reaction cyclo[CH(SiH2)CHCHCHCH]* → (Cp)* + SiH2* on Si-terminated NiSi2(111); harmonic transition-state theory on RPBE//rev-vdW-DF2; log10(kf/s⁻¹) at 200 °C: 2.9; log10(kf/s⁻¹) at 300 °C: 5.0; log10(kf/s⁻¹) at 400 °C: 6.5; log10 kb (s⁻¹ per site, unit coverages) at 300 °C: 4.7
amorphous In-Ga-Zn oxide (In:Ga:Zn = 4:2:3), O atom (bonded to 1 In, 1 Ga and 1 Zn; 2.97 Å from the defect) at interstitial H (charge -1; as H on metal; nearest metals In at 1.9 Å, In at 2.1 Å, In at 3.0 Å, Zn at 3.3 Å and Ga at 3.6 Å); HSE06 on r2SCAN geometries (remark: such values missed their lab check; a learned potential made the glass; usually not the lowest form at this charge; the sign means little, as η is near 1); ¹⁷O C_Q: 4.84 MHz
RhSi (Pnma, #62), C incorporated on the Si sublattice; LAK + defect scattering theory (remark: not checked against measurements; only the initial slope, as a whole at.% may add far less); Δρ0,avg/c in the dilute limit: 75.3 μΩ cm per at.%
combined attack of HF and H3O⁺ on a Zr(OH)2F-OZr(OH)3 cluster representing ZrO2 with Zr–O bond rupture in aqueous medium, 3 further explicit waters, etchant at 1 mol/L, its parts already together, a path on which the metal first binds the new group; PBE0-D3(BJ)/SMD//B3LYP-D4 (remark: this method missed its lab check; includes the metal's uptake of water; the metal may hold too few waters; forms with a further bridge, which can be much lower, were left out); Gibbs free energy of the fourth transition state (Zr-O bond cleavage) relative to the separated reactants at 25 °C: -94.2 kJ/mol; relative free energy of the product complex (PC) at 25 °C, with the sum of the isolated reactants set to zero: -106.2 kJ/mol
WSe2/MoSe2/WSe2 van der Waals heterostructure with the bottom-to-top stacking sequence AbA/BcB/CaC, sites lettered from the bottom, anions in capitals, strained to a common lattice; rev-vdW-DF2 with spin-orbit coupling (remark: not checked against measurements); VBM at K relative to the vacuum level above: -5.085 eV; share of the VBM partial charge density in layer 1 from the bottom: 0.00 %; share of the VBM partial charge density in layer 2 from the bottom: 1 %; share of the VBM partial charge density in layer 3 from the bottom: 99 %; conduction-band minimum (CBM) located 0.56 of the way from Γ to K, measured from the upper-surface vacuum level: -4.194 eV; layer-resolved CBM weight (layer 1, numbered bottom to top): 30 %
HfZrO4 (Pc), vacancy of O, polar orthorhombic phase, Hf and Zr in alternate (001) planes, charge +1, spin 1/2, on the O site with 1 Hf and 2 Zr at a mean 2.11 Å, about C1 symmetry, nucleus: O with 2 Zr at 2.06 to 2.13 Å and 1 Hf at 2.15 Å, 2.13 Å from the atom with the most spin; r2SCAN on HSE06 geometries; ¹⁷O NQCC: 0.78 MHz; spin-up minus spin-down electron count in the atom's Voronoi cell: 0.046 electrons
InMe3 adsorbed on α-cristobalite SiO2(101) with 4.9 F per nm², coverage 0.61 per nm², intact; RPBE-D3//r2SCAN+rVV10 (remark: not checked against measurements); E_ads (negative for stable adsorption): -0.37 eV
C (Fd-3m, #227), B–vacancy pair, charge -1, spin 1, about C3v symmetry, nucleus: C with 4 C at 1.54 to 1.56 Å, 2.46 Å from the atom with the most spin, mean of 3 alike; r2SCAN on HSE06 geometries; spin-up minus spin-down electron count in the atom's Voronoi cell: 0.030 electrons
Pd(PF3) + PF3 dissociation channel of the isolated Pd(PF3)2 molecule; ωB97M-V//ωB97X-D3(BJ) (remark: not checked against measurements); BDE(0 K): 1.17 eV
gas-phase silylation TiCpCl3 + Si2H6 → Ti(SiH3)CpCl2 + SiH3Cl; ωB97X-D3(BJ); ΔrS(298 K, 1 bar): -14.4 J/(mol K); ZPE correction to ΔH_rxn: 2.3 kJ/mol
interstitial O atom at the asymmetric 53° (12 -10 -2 3)/(-4 -6 10 13) GB in hcp Ru, site ranked 3 of 161 from the most stable by a learned potential, 0.77 solute atoms per nm²; r2SCAN (remark: not checked against measurements); impurity segregation energy from the most stable site in the ruthenium bulk (negative if the impurity is bound): -2.41 eV
hydroxylated bixbyite Y2O3(111) (3.1 bridging OH per nm²) with adsorbed Si2Cl6, coverage 0.52 per nm², intact; r2SCAN+rVV10 (remark: partly dissociated, with a bond stretched by over 18%; at best metastable, as a reacted form is lower in r2SCAN+rVV10); adsorbate net charge from Bader analysis: -0.10 e; adsorption-induced vacuum level shift: 0.90 eV